DFT results

Formula & Space group & System & Functional & Remark & Result \\
\hline
Zr4S5Se2Te & P3m1 & at 6 GPa & r2SCAN+D3(BJ) & doubtful: the average over energy may be far from the value at the Fermi level itself, and can even change the other way & density of states within about 0.4 eV of the Fermi energy 0.366 states/eV per atom \\
Zr2I5Br & #38 & keeping the Zr2I5Cl lattice & r2SCAN+D3(BJ) & doubtful: a control may not isolate what it is meant to, or may not be quite as described & computed direct gap E_g,dir 0.361 eV \\
Ir3Au & #166 & - & PET-OMat-S (machine-learned potential) & - & lowest optical phonon frequency at Γ (imaginary shown as negative) 53.09 cm⁻¹ \\
NaBa2O6At & Fm-3m & -1.2% uniaxial strain along [001] & PBEsol & - & strain-induced change in total energy 1.120 meV per atom; uniaxial tensile stress (negative in compression) -1.837 GPa \\
MgNa2SnS4 & #111 & - & PBEsol & - & CBM effective mass 0.30 m_e \\
CaAg2S2 & #164 & under 5 GPa pressure & LDA & - & hole eff. mass (directional harmonic avg.) 0.344 m_e; median energy of optical transitions 4.760 eV \\
HfCoSi & #62 & - & LDA & - & density of states within about 0.4 eV of the Fermi energy 0.683 states/eV per atom \\
Pu2Co & P-62m & +3.6% biaxial strain in the (0001) plane & r²SCAN & doubtful: it relaxed to a cell whose proportions differ from the given one's by over 8% & volume per atom 22.3 A^3/atom \\